## hexagonal La2O3, Sr_La-F_O associate, 0 charge state, on the 6-fold coordinated O site (O–La = 2.73 Å)
r2SCAN results
O Bader charge (mean of 2 atoms, 2.4 Å from defect centre): -1.38 e
La Bader charge (mean of 2 atoms, 3.1 Å from defect centre): 2.09 e
La Bader charge (mean of 2 atoms, 3.2 Å from defect centre): 2.08 e
O Bader charge (mean of 2 atoms, 3.2 Å from defect centre): -1.44 e
net atomic charge from Bader analysis for one O atom 3.5 Å from the center of the defect: -1.38 e
net atomic charge from Bader analysis for one O atom 3.6 Å from the center of the defect: -1.37 e